[optB88-vdW] diamond-cubic germanium(001) surface, 8.5 Å film, hydrogen-capped (remark: doubtful: it includes the strain energy of another functional's geometry): surface formation energy with respect to the bulk and H2 molecules = 0.592 J m-2
[PBE] SnGe (F-43m), (110) surface, 4.3 Å film, hydrogen-capped: surface formation energy with respect to the bulk and H2 molecules = 0.303 J m-2
[PBE] SiGe(11-20) surface (P-6m2), 11.7 Å film, hydrogen-capped (remark: doubtful: it includes the strain energy of another functional's geometry): surface formation energy with respect to the bulk and H2 molecules = 0.249 J m-2
[WC] beta-silicon carbide(110) surface, 7.7 Å film, hydrogen-capped (remark: doubtful: it includes the strain energy of another functional's geometry): surface formation energy with respect to the bulk and H2 molecules = -0.036 J m-2
[PBE] diamond cubic silicon(111) surface (Fd-3m), 9.4 Å film, hydrogen-capped: surface formation energy with respect to the bulk and H2 molecules = 0.113 J m-2